Ag3Zn4 (No. 139); GGA-PBEsol; K_0 110 GPa
AuSnSrZn2 (No. 44); GGA-PBEsol; E_form -0.4 eV/atom